| formula | symmetry | system | method | remark | result |
|---|---|---|---|---|---|
| Fe4Co4PtNi intermetallic | P4mm | Cr on the Fe site (CrFe) (site 1 of 4), 1-in-16 replacement | r2SCAN | - | density of electronic states g(E) within roughly 0.4 eV on either side of the Fermi level 0.483 states/eV per atom; near-E_F spin polarization -31.50 %; largest local magnetic moment (spin contribution) 3.114 Bohr magnetons |
| strontium nickel fluoride (SrNiF6) | R-3m | (11-20) face, thickness t = 10.7 Å | HISS | - | ionization energy 11.81 eV |
| Sc2RuIn intermetallic | P4/mmm | (110) face, thickness t = 4.6 Å | PBEsol+DMFT | - | largest persistent d-electron local moment in the paramagnet 0.030 Bohr magnetons; max. instantaneous d moment 1.473 Bohr magnetons; QP mass enhancement 1.035 |
| hafnium germanide (Hf3Ge) | P1 | Al on the Ge site (AlGe), 1-in-8 replacement | HSE06 | doubtful: it includes the strain energy of another functional's geometry | ΔE_sub 1.45 eV |
| zinc blende beryllium sulphide | F-43m | Bi on the S site (BiS), 1-in-27 replacement | optB88-vdW | doubtful: the moment doesn't fit the electron count, so bands are partly filled on this k-mesh | total magnetization of the cell 0.780 Bohr magnetons; largest local magnetic moment (spin contribution) 0.330 Bohr magnetons |
| Zr5Ru6Al intermetallic | Immm | neutral Zr vacancy (VZr) (site 3 of 3), 24-atom supercell, elemental reference states | PET-OMAD-S (machine-learned potential) | - | energy of formation 4.36 eV |
| mercury magnesium telluride (HgMg3Te4) | Cm | - | PBEsol | - | a-axis length 7.921 Å; lattice parameter b 4.583 Å; c-axis length 15.09 Å; volumetric mass density 4.827 g cm⁻³; avg. NN distance r_NN 2.793 Å; mean bond length at the Mg site for 4-fold coordination 2.792 Å |
| magnesium chromium oxide (MgCrO3) | R-3 | Ga on the Cr site (GaCr), 1-in-8 replacement | PBEsol | - | density of electronic states g(E) within roughly 0.4 eV on either side of the Fermi level 0.466 states/eV per atom; near-E_F spin polarization 100 %; total magnetization of the cell 13 Bohr magnetons; largest local magnetic moment (spin contribution) 1.648 Bohr magnetons |
| yttrium germanide (Y5Ge3) | Fmmm | In on the Ge site (InGe) (9-fold site), 1-in-12 replacement | PBEsol | - | density of electronic states g(E) within roughly 0.4 eV on either side of the Fermi level 1.034 states/eV per atom |
| Hf3ZrNi4Ga2Sb2 | C2 | - | PBEsol | - | mean atomic volume 17.4 Å3/atom |
| Cs2UO4 (cesium monouranate) | Cmmm | - | HSE06 | - | calculated width of the largest electronic gap close to E_F 3.913 eV; calculated E_gap (HOMO-LUMO) 3.913 eV |
| RePtFe2 intermetallic | C2/m | - | BLYP | not the ground state | density of electronic states g(E) within roughly 0.4 eV on either side of the Fermi level 1.150 states/eV per atom; near-E_F spin polarization 4.25 %; largest local magnetic moment (spin contribution) 0.942 Bohr magnetons |